Calculated properties

Task: estimate the hybrid DFT (HSE06) result for a ruthenium interstitial defect in 4H-SiC (4H stacking, Q = +1 e, electron spin 1/2, symmetry ≈ Cs).
Answer: summed spin population Σρ(C) 0.17 electrons, summed spin population Σρ(Ru) 0.55 electrons and summed spin population Σρ(Si) 0.28 electrons